Task: estimate the BEEF-vdW result for trigonal Sn2TiO4 (#164).
Answer: effective mass of electrons 1.93 m0

Task: estimate the TASK result for trigonal Sn2Ge4SeTe5 (#156).
Answer: effective mass of electrons 0.19 m0

Task: estimate the r2SCAN result for CuZnHgBTe4 (I-4).
Answer: effective mass of electrons 0.09 m0

Q: What does r²SCAN+D3(BJ)-ATM give for MgLa2HfO6 (C2/m)?
A: The effective mass of electrons is 1.14 m0.

Q: What does r²SCAN+rVV10 give for monoclinic Ba8Si3GeO16 (#6)?
A: The effective mass of electrons is 0.62 m0.

Q: What does LAK give for MgCd2HgSSe3 (Pm)?
A: The effective mass of electrons is 0.13 m0.

Task: estimate the WC result for rhombohedral Cs2AuH (#166) (remark: doubtful).
Answer: effective mass of electrons 0.32 m0

Q: What does vdW-DF give for Zr2CN4 (P-3m1)?
A: The effective mass of electrons is 0.78 m0.

Task: estimate the HSE06 result for CaHgIn2F10 (P-1).
Answer: effective mass of electrons 0.58 m0

Q: What does HSE06 give for trigonal Al6PAs2Sb3 (#156)?
A: The effective mass of electrons is 0.17 m0.

Q: What does BEEF-vdW give for monoclinic ZrPt2S2Se4 (#12)?
A: The effective mass of electrons is 0.90 m0.

Task: estimate the PBEsol result for orthorhombic PbCd3SeTe3 (#25).
Answer: effective mass of electrons 0.25 m0

Q: What does HSE06 give for monoclinic CuBSSe (#9)?
A: The effective mass of electrons is 0.39 m0.

Task: estimate the PBEsol result for NaMoIn2F6 (Fm-3m).
Answer: effective mass of electrons 0.43 m0

Q: What does PBEsol give for monoclinic Ag3C3N3TeS2 (#8) (remark: doubtful: it relaxed to a cell whose proportions differ from the given one's by over 8%)?
A: The effective mass of electrons is 0.50 m0.

Task: estimate the LDA result for cubic KAgNaIrH6 (#216).
Answer: effective mass of electrons 0.51 m0